DFT results

Crystal	Symmetry	Functional	Bulk modulus [GPa]
tetragonal Rb2PdH4	P42/mnm	BLYP	11